Simulation summary

Calculations on the reaction O-Si(nPr)(OMe)2* + H2O → O-Si(nPr)(OH)(OMe)* + MeOH (co-reactant's ligand exchange; following O-H* + Si(nPr)(OMe)3 → O-Si(nPr)(OMe)2* + MeOH; the grafted Si is bonded to one O of the surface) on α-cristobalite SiO2(101) with single silanols (one OH per surface Si) at 4.9 per nm² (1.63 nm² slab cell) with HSE06-D3(BJ)//r2SCAN+rVV10 (remark: r2SCAN+rVV10 missed its lab check on barriers; a higher saddle may lie on the way) yield an activation energy with respect to the adsorbed reactant of 1.46 eV, a transition-state energy relative to the separated reactants of 0.75 eV and a ΔE‡_rev (adsorbed products) of 1.16 eV.